Simulation summary

r2SCAN+rVV10 shifted to the HSE06 gap gives CsLiTcBr$_{6}$ in P312 a refractive index at long wavelengths of 1.93, an electronic permittivity of 3.71, a refractive index at 589 nm of 2.04, a birefringence at long wavelengths of 0.029, a birefringence at 589 nm of 0.060 and a Abbe number of 8.4.
r2SCAN+rVV10 shifted to the HSE06 gap gives NbOF$_{3}$ in P$\bar{1}$ a refractive index at long wavelengths of 1.66, an electronic permittivity of 2.76, a refractive index at 589 nm of 1.69, a birefringence at long wavelengths of 0.089, a birefringence at 589 nm of 0.101 and a Abbe number of 34.